DFT results

When the MoSe$_{2}$(0001)/Ge$_{2}$Sb$_{2}$Te$_{5}$(0001) interface is calculated with r²SCAN+rVV10, the work of separation is 0.287 J/m², the shortest distance across is 3.63 Å and the interface dipole is 0.0445 eV.
When the VB(010)/Ba$_{2}$ZnAs$_{2}$(010) interface is calculated with r²SCAN+rVV10 (remark: this method failed a lab check: work of separation), the work of separation is 1.48 J/m².
We ran r²SCAN+rVV10 on F-43m AlSb(110) on R-3m RbLaS2(10-14) and found that its work of separation is 0.529 J/m², its shortest distance across is 2.32 Å and its interface dipole is 1.92 eV.
When the Ba$_{3}$As$_{2}$O$_{8}$(0001)/CuInSe$_{2}$(103) interface, lattice match 3 is calculated with r²SCAN+rVV10, the work of separation is 0.450 J/m², the shortest distance across is 2.17 Å and the interface dipole is -2.56 eV.
When the Al(100)/Co$_{2}$Si(101) interface, lattice match 4 is calculated with r²SCAN+rVV10, the work of separation is 3.98 J/m², the shortest distance across is 2.23 Å and the contact potential is -0.639 eV.
We ran r²SCAN+rVV10 on the P41212 SiO2(101)/I222 Ag2BaSnSe4(010) interface and found that its work of separation is 1.52 J/m², its shortest distance across is 2.09 Å and its interface dipole is 1.02 eV.
When the LaGaO$_{3}$(001)/Si(100) interface, lattice match 4 is calculated with r²SCAN+rVV10, the work of separation is 1.95 J/m², the shortest distance across is 1.70 Å and the interface dipole is -1.94 eV.
When the PtSb(10$\bar{1}$1)/TaB(010) interface is calculated with r²SCAN+rVV10, the work of separation is 4.43 J/m², the shortest distance across is 2.27 Å and the contact potential is 0.576 eV.
When the MoP(0001)/SrMnO$_{3}$(111) interface is calculated with r²SCAN+rVV10 (remark: this method failed a lab check: work of separation), the work of separation is 3.51 J/m².
We ran r²SCAN+rVV10 on P-6m2 MoP(0001) on P21/c MoO2(100), fit 3 and found that its work of separation is 3.09 J/m², its shortest distance across is 1.96 Å and its contact potential is -0.0966 eV.
When the SnSe$_{2}$(0001)/BaAgP(0001) interface is calculated with r²SCAN+rVV10, the work of separation is 0.832 J/m², the shortest distance across is 3.12 Å and the interface dipole is 3.68 eV.
When the Na$_{4}$OI$_{2}$(001)/YCuS$_{2}$(100) interface is calculated with r²SCAN+rVV10, the work of separation is 0.214 J/m², the shortest distance across is 3.02 Å and the interface dipole is -0.560 eV.
We ran r²SCAN+rVV10 on the TiTe$_{2}$(0001)/cubic GaN(111)A interface (remark: this method failed a lab check: work of separation) and found that its work of separation is 0.786 J/m².
We ran r²SCAN+rVV10 on the Cu$_{2}$HgSiTe$_{4}$(103)/Ba$_{3}$Nb$_{2}$O$_{8}$(01$\bar{1}$5) interface and found that its work of separation is 0.798 J/m², its shortest distance across is 1.63 Å and its interface dipole is 0.628 eV.
When the KNdTe$_{2}$(0001)/SrWO$_{4}$(112) interface is calculated with r²SCAN+rVV10, the work of separation is 0.296 J/m², the shortest distance across is 2.50 Å and the interface dipole is -0.635 eV.
When Fd-3m TiW(110) [bcc (110)] on Pnma Ca3SiO(001) is calculated with r²SCAN+rVV10 (remark: this method failed a lab check: work of separation), the work of separation is 1.55 J/m².